GeSe2 (amorphous), reaction Se-Se + HBr → Se-Br + H-Se of one molecule with one Se-Se bond, at one 2.34 Å bond picked as typical, with the attacked Se bonded to 1 Se and 1 Ge, and the leaving Se to 1 Se and 1 Ge at an angle of 102° to the bond, in the product | r2SCAN+rVV10 (remark: a learned potential made the glass; the attacked bond doesn't fully break) | distance from the attacked Se to the leaving Se: 2.67 Å | distance from the attacked Se to the molecule's Br: 2.49 Å | distance from the molecule's Br to the transferred H: 5.45 Å | distance from the leaving Se to the transferred H: 1.48 Å